DFT results

## rutile germanium dioxide (P4$_2$/mnm), vacancy–vacancy complex (V$_\text{O}$–V$_\text{Ge}$), charge -1, spin 1/2, about Cs symmetry, nucleus: Ge with 6 O at 1.74 to 1.96 Å, 1.91 Å from the atom with the most spin
HSE06 results
nuclear quadrupole coupling constant C$_Q$ of ⁷³Ge: 36.2 MHz
η$_Q$: 0.30
Voronoi spin population of the atom: -0.008 electrons
s-orbital spin population in the atom's PAW sphere: -0.004 electrons
net p-electron spin within the atom's projector augmented-wave sphere: -0.009 electrons
d-orbital spin population in the atom's PAW sphere: -0.001 electrons

## GaN:Si (P6₃mc) with [Si] = 6.1×10²⁰ cm⁻³ (1.39% of Ga sites), periodic dopants in charge state q = 0, undoped lattice parameters from r2SCAN, w/o SOC
LAK on r²SCAN geometries results
remark: not checked against measurements
change in energy with doping of the lowest level arising from valence band edge splitting: -0.356 eV
spectral weight of the lowest sublevel of the split valence band edge: 9 %
doping shift ΔE$_v$ of the second-lowest-energy component of the split VB edge: -0.002 eV
spectral weight in the next-to-lowest level arising from valence band edge splitting: 89 %

## anatase TiO2, (112) film at -2% biaxial strain, space group C2/c, the ideal anatase cell's axes a ≤ b
r²SCAN+rVV10 results
remark: this method missed its lab check; r2SCAN+rVV10 missed a lab check of how strain shifts anatase's soft mode
soft-mode frequency along the a axis: 240 cm-1
frequency of the b-polarised soft phonon: 240 cm-1
frequency of the soft mode polarized along c: 351 cm-1
a-axis soft-mode contribution normalized to the a-axis ionic dielectric constant: 0.44
soft-mode dielectric strength normalised to the sum over all polar phonons (E ∥ b): 0.44
fractional soft-mode contribution to ε$_{ion}$ along c: 0.96

## one He atom on free-standing pristine monolayer 1H-WSe2, in its well within the opening
rev-vdW-DF2 on r²SCAN+rVV10 geometries results
size of the largest atomic moment that opposes the main one (in its PAW sphere): 0.32 μB
size of the largest atomic moment (in its PAW sphere): 0.32 μB

## freestanding (010)-oriented monoclinic Hf$_{0.5}$Zr$_{0.5}$O$_2$ (P21/c) thin film with a thickness of 6 cation layers, Hf and Zr alternating plane by plane, 1 surface O swapped one-for-one for NH on each side of a cell of area 27 Å²
HSE06 on r²SCAN+rVV10 geometries results
remark: not checked against measurements
E$_{surf}$ (mean of both faces, relative to the crystal and free NH3 and H2O at 0 K): 2.01 J/m²
formation energy relative to bulk monoclinic P21/c and gas-phase NH$_3$ and H$_2$O at 0 K: 556.5 meV per cation
reaction energy relative to the bare film per O replaced by NH, with NH$_3$ consumed and H$_2$O released (negative if favorable): 1.093 eV

## Ni(CH$_2$CHCH$_2$)(CH$_2$CHCH) adsorbate on NiSi$_2$(111), Si-terminated
rev-vdW-DF2 results
net Bader charge of the adsorbate: -1.86 e
ΔΦ upon adsorption (1 adsorbate per 1.15 nm²): -0.64 eV
largest harmonic frequency of the adsorbed species: 3091 cm-1

## trimethyl(pyrrolidino)silane adsorbed on bare RuO2(110), coverage 0.85 per nm², reacted: its Si on 1 O, rearranged, and in the adsorbate 1 Si-C bond opened and 1 C-N bond formed
vdW-DF2 results
remark: the same calculation in r2SCAN+rVV10 missed its lab check; other products may be lower
reactive adsorption energy from the gas (negative if exothermic): -2.49 eV

## the aqueous oxidation of the Si-H bond of Si(OH)2F-H by HO2⁻, 3 further explicit waters, etchant at 1 mol/L, multistep oxidation
ωB97M-V/SMD//B3LYP-D4 results
remark: this method missed its lab check; probably too high, as this functional overestimates saddles with a long O-O bond
free energy of the second transition state (formation of the H-O bond with cleavage of the Si-H and O-O bonds) with respect to the isolated reactants at 25 °C: 44.1 kJ/mol

## melt-quenched amorphous InGaZnO$_4$ (quench rate 270 K/ps), O atom (bonded to 3 In and 1 Ga at 1.90 to 2.56 Å), melt-quench model no. 2, without defects
r²SCAN with semicore states results
remark: such values missed their lab check; a learned potential made the glass
¹⁷O quadrupole coupling constant (C_Q): 3.60 MHz

## bare RuAl(110), Mo atom (bonded to 5 Cl, and to Al of the surface) of intact adsorbed MoCl5, coverage 1.00 per nm²
r²SCAN ΔSCF on r²SCAN+rVV10 geometries results
remark: not checked against measurements; at best metastable, as a reacted form is lower; about the mean of a spin-split line; may include a change of magnetic state; less sure for a transition metal in a compound
Mo 3d5/2 binding energy plus the adsorbate-free surface's work function minus the 3d5/2 binding energy of Mo bonded to 6 C in gaseous molybdenum hexacarbonyl: -1.58 eV
final-state (screening) part of the Mo 3d5/2 shift (relative to Mo bonded to 6 C in gaseous hexacarbonylmolybdenum, after adding the adsorbate-free surface's work function): -3.12 eV

## 4H-SiC (P63mc), Tc on Si's site, on the hexagonal site of Si, net spin 1 μB at charge 0 and 0 μB at charge -1
r2SCAN results
remark: such values missed their lab check
ΔE$_{rel}$ at q = 0, initial geometry q = -1: 0.22 eV
Huang–Rhys factor in charge state 0, starting from the geometry of charge state -1: 3.2
effective mode energy in charge state 0, one-dimensional 0/-1 configuration coordinate: 52 meV
ΔE$_{rel}$ at q = -1, initial geometry q = 0: 0.21 eV
Huang–Rhys factor in charge state -1, starting from the geometry of charge state 0: 3.1
effective mode energy in charge state -1, one-dimensional 0/-1 configuration coordinate: 51 meV

## pristine NiSi(010) in the Pnma setting with b as the smallest lattice parameter, surface Si atom (bonded to 4 Ni and Si, and to Cl and Ta of the adsorbate; level with the adsorbate-free surface's top heavy atom) beside intact adsorbed TaCl5, at a coverage of 0.89/nm²
PBEsol ΔSCF on r²SCAN+rVV10 geometries results
remark: its lab check passed, but had no case like this; the thin slab distorts; the surface is metastable, as it has a lower form; at best metastable, as a reacted form is lower
Si 2p3/2 binding energy (referenced to the Fermi level, calibrated to one measured line): 100.37 eV
silicon 2p3/2 core-electron binding energy shift (ΔCEBE) from the same level in the substrate: 0.61 eV

## an isolated pair of neutral Mo and Sn atoms, lowest electronic state found, spin-unrestricted
scalar-relativistic PBE0 results
remark: unlike r2SCAN's
N$_α$ − N$_β$ at R = 0.4 Å: 2

## surface step CCHCHCHCCHC* + O* → CCHCCHCHCC* + OH* on the (10$\bar{1}$1) face of ruthenium
optB88-vdW//rev-vdW-DF2 results
remark: the same calculation in rev-vdW-DF2 missed its lab check
energy barrier measured from the isolated adsorbed reactants: 1.77 eV

## one titanium atom incorporated on the cobalt sublattice of CoSi at 3.0 Å below the Co/Si-terminated (100) face
BEEF-vdW on rescaled rev-vdW-DF2 geometries results
remark: the same calculation in rev-vdW-DF2 missed its lab check on pure metals
E$_{seg}$ (vs. equivalent site 4.3 Å deep, negative when this site is preferred): -0.49 eV

## wet-chemical Si-H bond oxidation by aqueous H$_2$O$_2$ in a SiH(GeH$_3$)F-H cluster representing SiGe, 1 M etchant, +3 explicit H2O, multi-step oxidation
DLPNO-CCSD(T)/CBS//B3LYP-D4 plus ωB97M-V/SMD solvation results
remark: this method missed its lab check
ΔG(separated reactants → reactant complex) at 25 °C: 29.8 kJ/mol
ΔG of the adduct intermediate with respect to the separate reactants at 25 °C: 52.9 kJ/mol
free energy of the second transition state (formation of the H-O bond with cleavage of the Si-H and O-O bonds) with respect to the isolated reactants at 25 °C: 108.2 kJ/mol
free energy of the product complex with respect to the isolated reactants at 25 °C: -431.5 kJ/mol

## clean (110) surface of copper, surface Cu atom (bonded to 12 Cu; 2.5 Å below the surface's top heavy atom; one of 12 alike)
PBEsol ΔSCF on r²SCAN+rVV10 geometries results
Cu 2p3/2 binding energy (referenced to the Fermi level, calibrated to one measured line): 932.77 eV
copper 2p3/2 core-electron binding energy shift (ΔCEBE) from the same level in the substrate: -0.04 eV

## silicon (Si), vacancy (V$_\text{Si}$), net magnetization 0 μB (q = 0), 1 μB (q = -1)
HISS results
remark: the spin is unsure; a lower electronic state was found; such values missed their lab check
spectral width of the emission at T = 0 K (e⁻ capture, initial q = 0): 0.15 eV
FWHM at 0 K of the luminescence from hole capture by a centre of charge -1: 0.11 eV

## gas-phase ion-pair process e⁻ + CH$_2$FCN → CH$_2$F⁺ + CN⁻ + e⁻, parent molecule: fluoroacetonitrile
PBE0-D3(BJ)//ωB97X-D3(BJ) results
remark: not checked against measurements
thermodynamic energy threshold E$_{thr}$ at 0 K: 10.32 eV

## two-atom system of uncharged V and As in free space, lowest state found, classical two-body scattering using the repulsive portion of V(R), COM collision energy
scalar-relativistic LDA results
remark: not checked against measurements
transport cross-section σ$_{tr}$ at E = 100 eV: 3.70 Å²
transport cross-section σ$_{tr}$ at E = 300 eV: 2.27 Å²
transport cross-section σ$_{tr}$ at E = 1000 eV: 1.15 Å²
transport cross-section σ$_{tr}$ at E = 3000 eV: 0.581 Å²

## SiO$_2$/Si$_{0.75}$Ge$_{0.25}$(001) strained to Si, Si dangling bond (backed by two Si and one Ge, a model of the Pb1 centre) near the interface, 1.0 Å into the Si0.75Ge0.25 from interface 1, total charge 0, reaction: Si• + HCl → Si-Cl + H
r²SCAN+rVV10 results
remark: one path at one site in one model; a route with other bond changes is lower; not checked against measurements
forward barrier height: 1.59 eV
reverse barrier: 0.28 eV

## Si-terminated C54-TiSi$_2$(111) surface with adsorbed cyclo[CCCHCHCHCH]
RPBE//rev-vdW-DF2 results
remark: the same calculation in rev-vdW-DF2 missed its lab check
formation energy with CH$_4$(g) and H$_2$(g) as reference states: 7.88 eV

## AlH(CH$_3$)$_2$/Al$_3$Sc(111) with mixed Al/Sc termination
rev-vdW-DF2 results
remark: some starts fell apart, so it may be short-lived
Al–H bond distance in the adsorbate: 1.98 angstrom

## gaseous NiPr, name: isopropylnitrene
r²SCAN-D4//ωB97X-D3(BJ) results
remark: not checked against measurements
IE_v: 10.19 eV
AIE (cation rearranges): 6.32 eV
vertical electron affinity (VEA): 0.15 eV
anion vertical detachment energy: 0.36 eV

## reaction H$_2$O + Ge(SiH$_3$)$_3$(SiH$_2$OH) → SiH$_2$(OH)$_2$ + GeH(SiH$_3$)$_3$ in aqueous solution, purely implicit solvation in pure water, undissociated molecules at 1 M
ωB97M-V/C-PCM//B3LYP-D4 results
remark: checked against only a few measurements
ΔG at 25 °C: -93.9 kJ/mol

## In-Ga-Zn oxide (amorphous, 1:3:2 metal atomic ratio), O atom (bonded to 2 Ga and 1 Zn at 1.82 to 1.97 Å) (the lower in coupling of 2 such), melt-quench model no. 5, without defects
LAK on r²SCAN geometries results
remark: such values missed their lab check; a learned potential made the glass
¹⁷O quadrupole coupling constant (C_Q): 3.91 MHz

## anion fragmentation (W(CO)(NO)⁻ → W(CO) + NO⁻, gas phase)
ωB97M-V//ωB97X-D3(BJ) results
remark: not checked against measurements; unsure, as CCSD(T) disagrees; spin-contaminated; a ground state's spin is unsure
0 K dissociation energy: 4.82 eV

## tetragonal P42/nmc Hf$_{0.5}$Zr$_{0.5}$O$_2$ with Lu and Ta substituting 3.12% and 3.12% of the cations, respectively, relaxed lattice parameters and positions (zero stress), one Hf$_{15}$Zr$_{15}$LuTaO$_{64}$ SQS, no configurational averaging
HSE06 on r²SCAN+rVV10 geometries results
remark: not checked against measurements
highest occupied energy level vs. that of the polar Pca2_1 polymorph, aligned on the anions: -0.15 eV
ΔE$_C$ relative to the polar Pca21 phase (aligned at the anions): 0.08 eV

## Al$_3$Ni$_5$ (Cmmm), Al–vacancy pair on the Ni sublattice, with b the longer of the a and b axes
r²SCAN + transition-state theory with r²SCAN vibrations results
remark: this method missed its lab check on diffusion in compounds
base-10 logarithm of the c-axis defect diffusivity in cm²/s at 300 °C: -19.3

## gas-phase dissociation Si(nPr)F3⁺ → Si(nPr)F2 + F⁺
ωB97M-V//ωB97X-D3(BJ) results
remark: not checked against measurements
0 K dissociation energy: 13.92 eV

## Ga-Zn-O in the amorphous phase (Ga:Zn at. ratio 5:1), O atom (neighbours Ga at 1.81 Å (which has 3 O), Ga at 2.01 Å (5 O), Ga at 2.11 Å (5 O); 3.0 Å from the defect) at an O vacancy holding one H (charge 0; as H on metal; the missing O was bonded to 3 Ga; nearest metals Ga at 1.3 Å, Ga at 1.7 Å, Ga at 2.8 Å, Ga at 3.3 Å and Ga at 3.5 Å)
LAK on r²SCAN geometries results
remark: a learned potential made the glass; this form is never the stable one in HSE06
s-orbital spin population in the atom's PAW sphere: 0.004 electrons
α minus β p-electron population in the atom's PAW sphere: 0.056 electrons

## amorphous-phase Na$_2$Si$_2$O$_5$, reaction Si-O + H2O → Si-OH + H-O of one molecule with one Si-O bond, at one 1.57 Å bond of the attacked SiO4 unit, selected for low transition-state energy, the leaving O bound to 1 Si and 3 Na at 92°, 100° and 147° from the bond
r²SCAN on r²SCAN+rVV10 geometries results
remark: barely checked against measurements; a learned potential made the glass; other bonds change too; probably about 0.2 eV too low, to judge by coupled cluster on molecules; the search is unsure in glasses with a metal; includes the molecule's move from another atom, where it may react more easily; the attacked bond doesn't fully break
energy barrier relative to the most stable pre-reaction complex at the bond: 0.71 eV